ωB97M-V//r2SCAN+rVV10 gives the reaction AlI* + F* + HI(g) → AlI2* + HF(g) at a top Al atom (originally bonded to 3 F and 3 O) on F-terminated α-Al2O3(0001) (10.2 F/nm²) (rebuilt surface structure, A_cell = 1.37 nm²) (remark: not checked against measurements; a state may be metastable; the starting site has a lower form; the surface has many rebuilt forms, and lower ones may exist) a ligand uptake energy (negative = exothermic) of 0.35 eV.

RPBE//r2SCAN+rVV10 gives the reaction Hf* + NH3(g) → Hf(NH3)* at a top Hf atom (originally bonded to 4 O and 3 Cl) on surface-chlorinated monoclinic HfO2(-111) (Cl coverage: 9.2 atoms/nm²) (1.31 nm² surface cell) (remark: not checked against measurements; includes the strain of a crowded layer; may include a rearrangement of the surface) a ligand uptake energy (negative = exothermic) of -3.21 eV.

ωB97M-V//r2SCAN+rVV10 gives the reaction La* + F* + C2H6(g) → La(C2H5)* + HF(g) at a top La atom (originally bonded to 9 F) on LaF3(0001) (1.33 nm² cell) (remark: not checked against measurements) a ligand uptake energy (negative = exothermic) of 2.97 eV.

rev-vdW-DF2//r2SCAN+rVV10 predicts that the reaction Zr(C2H5)3* + F* + C2H6(g) → Zr(C2H5)4* + HF(g) at a top Zr atom (originally bonded to already come out onto the surface, 6.4 Å from its site, and has 6 F) on surface-fluorinated monoclinic ZrO2(-111) (F coverage: 18.0 atoms/nm²) (rebuilt surface structure, A_cell = 1.33 nm²) (remark: not checked against measurements; includes a rearrangement of the surface; the surface has many rebuilt forms, and lower ones may exist; the surface is metastable, as it has a lower form) has a ligand uptake energy (negative = exothermic) of 2.74 eV.

RPBE//r2SCAN+rVV10 predicts that the reaction Ca* + F* + Hacac(g) → Ca(acac)* + HF(g) at a top Ca atom (originally bonded to 7 F) on CaF2 (111) surface (1.52 nm² surface cell) (remark: not checked against measurements) has a ligand uptake energy (negative = exothermic) of 1.05 eV.

RPBE//r2SCAN+rVV10 predicts that the reaction Li* + F* + CH4(g) → Li(CH3)* + HF(g) at a top Li atom (originally bonded to 5 F) on LiF (100) surface (1.18 nm² surface cell) (remark: not checked against measurements) has a ligand uptake energy (negative = exothermic) of 3.62 eV.

RPBE//r2SCAN+rVV10 gives the reaction Ga(acnac)2* + Hacnac(g) → Ga(acnac)3* + H* (on O) (acnac = 4-iminopent-2-en-2-olate) at a top Ga atom (originally bonded to 3 O) on bare β-Ga2O3(010) (1.37 nm² cell) (remark: not checked against measurements; a state may be metastable; crowded by its periodic images; the surface is metastable, as it has a lower form) a ligand uptake energy (negative = exothermic) of 0.88 eV.

r2SCAN+rVV10 predicts that the reaction Al(HCOO)* + F* + HCOOH(g) → Al(HCOO)2* + HF(g) at a top Al atom (originally bonded to 5 F) on α-AlF3(01-12) at its fivefold site (1.92 nm² cell) (remark: not checked against measurements; a state may be metastable) has a ligand uptake energy (negative = exothermic) of 0.10 eV.